{"formula": "Mg2CuAl", "sg": "P63/mmc", "xc": "MS-PBEl", "energy of formation [eV per atom]": -0.08}
{"formula": "Ti₃Ru₄Ni₂Al₃", "sg": "P3m1, No. 156", "xc": "HSE06 hybrid DFT", "remark": "doubtful: it includes the strain energy of another functional's geometry", "energy of formation [eV per atom]": -0.92}
{"formula": "ordered Hf₀.₇₅Ti₀.₂₅S₂", "sg": "R3̄m, No. 166", "xc": "DFT-LDA", "energy of formation [eV per atom]": -1.62}
{"formula": "LaAuIn₅", "sg": "P4/mmm, No. 123", "xc": "BEEF-vdW", "energy of formation [eV per atom]": -0.32}
{"formula": "Pd₅S₅O₃", "sg": "Cm, No. 8", "xc": "DFT-LDA", "remark": "doubtful: it includes the strain energy of another functional's geometry", "energy of formation [eV per atom]": -0.44}
{"formula": "LiAg₂PCl₆", "sg": "R3, No. 146", "xc": "r2SCAN-L", "remark": "doubtful: it includes the strain energy of another functional's geometry", "energy of formation [eV per atom]": -0.89}
{"formula": "Cs₂IrF₅", "sg": "P4/mmm, No. 123", "xc": "r2SCAN meta-GGA", "energy of formation [eV per atom]": -2.35}
{"formula": "CH₂P₄", "sg": "P1, No. 1", "xc": "r2SCAN+D3(BJ)", "energy of formation [eV per atom]": 0.24}
{"formula": "Cs2IrF6", "sg": "Fm-3m", "xc": "mBEEF", "remark": "doubtful: it includes the strain energy of another functional's geometry", "energy of formation [eV per atom]": -2.35}
{"formula": "ZnGaSnBi₃", "sg": "Imm2, No. 44", "xc": "r2SCAN meta-GGA", "energy of formation [eV per atom]": 0.05}
{"formula": "Ge₂BiIn₃Te₈", "sg": "Pm, No. 6", "xc": "rev-vdW-DF2", "energy of formation [eV per atom]": -0.20}
{"formula": "SbBN2", "sg": "P21/m", "xc": "rev-vdW-DF2", "energy of formation [eV per atom]": 0.37}
{"formula": "TiTaCo4Ir2", "sg": "Pmm2", "xc": "DFT-LDA", "remark": "doubtful", "energy of formation [eV per atom]": -0.44}
{"formula": "Sn₄TiSe₈Te₂", "sg": "P3m1, No. 156", "xc": "LAK", "remark": "doubtful: it includes the strain energy of another functional's geometry", "energy of formation [eV per atom]": -0.39}
{"formula": "C₂₈H₁₈P₆", "sg": "P1̄, No. 2", "xc": "rVV10", "remark": "doubtful: it relaxed to a cell whose proportions differ from the given one's by over 8%", "energy of formation [eV per atom]": 0.11}
{"formula": "MgPd4Cu4", "sg": "I4/mmm", "xc": "PET-OMat-S (machine-learned potential)", "energy of formation [eV per atom]": -0.24}